Computed values

Q: What does r2SCAN+rVV10 give for substitutional Zr on the Mo site with an adjacent H adatom in freestanding single-layer 2H-MoSe2?
A: The most stable charge with Fermi level in mid gap is -1 e.

Q: What does r2SCAN+rVV10 give for the Al adatom on free-standing monolayer SnS (puckered) (remark: a further charge may be stable)?
A: The most stable charge with Fermi level in mid gap is 1 e.